DFT results

Q: What does DFT (PBEsol) give for Au7Ag2In2 in #12?
A: The lowest zone-centre optic mode frequency (negative when imaginary) is 27.86 cm⁻¹.